At the DD-r²SCAN level, Ir at an interstitial site (Ir_i) in m-hafnium dioxide (net spin 1 μB at charge 0 and 0 μB at charge -1, in a metastable form at charge 0) (remark: one charge is never the lowest (negative U); the host also self-traps holes; from an extrapolated curve; such barriers missed their lab check, and real ones can be far lower) shows a classical h⁺ capture barrier (CCD curve crossing, q_initial = -1) of 2.09 eV.

According to HISS, Pt on the Si site (PtSi) in quartz (silicon dioxide) (P3221) (net spin 1 μB at charge -1 and 0 μB at charge -2, in a metastable form at charge -2) (remark: such barriers missed their lab check, and real ones can be far lower) has a height of the crossing point above the initial-state minimum in the configuration coordinate diagram, electron capture at q = -1 of 0.62 eV and a Marcus barrier height for electron trapping at the defect with charge -1 of 0.64 eV.

According to DD-r²SCAN, substitutional Cu (CuSi) in diamond cubic silicon (net spin 0 μB at charge -1 and 1 μB at charge -2) (remark: the spin is unsure; such barriers missed their lab check, and real ones can be far lower) has a height of the crossing point above the initial-state minimum in the configuration coordinate diagram, electron capture at q = -1 of 0.04 eV, a Marcus barrier height for electron trapping at the defect with charge -1 of 0.04 eV and a Marcus barrier for valence-band hole capture by the -2 charge state of 1.71 eV.

According to HSE06, vanadium (V, which isn't a vacancy) on Ga's site in InGaZnO4 (P2/m) (with its cations ordered, net spin 1 μB at charge +1 and 2 μB at charge 0) (remark: the carrier changes its orbital on the way; from an extrapolated curve; such barriers missed their lab check, and real ones can be far lower) has a classical h⁺ capture barrier (CCD curve crossing, q_initial = 0) of 0.30 eV.